DFT results

* NiIr5Ga6 in P2/m, monoclinic: r2SCAN meta-GGA electrons per atom (filled shells, Ga 4p) 2.2, band centre from the Fermi level (filled shells, Ga 4p) -5.26 eV
* GdCuPb in P6_3/mmc, hexagonal: r2SCAN meta-GGA sizes of spin moments (with spin-orbit coupling, Gd) 7.17 μB
* Rb3Y3NpO8 in R-3m, rhombohedral: r2SCAN meta-GGA volume 18.4 Å³/atom
* Mn3SnC in Pm-3m, cubic: r2SCAN meta-GGA electrons per atom (filled shells, Mn 3d) 5.6, band centre from the Fermi level (filled shells, Mn 3d) -2.85 eV, electrons per atom (filled shells, Sn 5s) 1.5, band centre from the Fermi level (filled shells, Sn 5s) -8.43 eV, electrons per atom (filled shells, Sn 5p) 3.2, band centre from the Fermi level (filled shells, Sn 5p) -3.71 eV
* YBiF6 in Fm-3m, cubic: r2SCAN meta-GGA mean Bader charge (Y) 2.42 e, mean Bader charge (Bi) 2.32 e, mean Bader charge (F) -0.79 e
* PbLaAgTe3 in P21/m: r2SCAN+rVV10 energy of formation -0.95 eV/atom
* TaNi4Cu in F-43m, cubic: r2SCAN meta-GGA volume 11.7 Å³/atom
* Sc6As3SeS2 in C2/m, monoclinic: r2SCAN meta-GGA reflectance (450 nm) 32 %, reflectance (550 nm) 28 %, reflectance (633 nm) 25 %, reflectance (650 nm) 24 %